Task: estimate the HSE12s result for O substituting for N (site 1 of 5) in Ti2Nb4CN5 (P1) (1 in 15).
Answer: N(E) within ~0.4 eV of E_F 0.325 states/eV per atom

Task: estimate the OFR2 result for a neutral Se vacancy (next to 2 Ta and 1 W) in TaWSe4 (Pmma) (24-atom cell) (remark: doubtful: the average over energy may be far from the value at the Fermi level itself, and can even change the other way).
Answer: N(E) within ~0.4 eV of E_F 0.342 states/eV per atom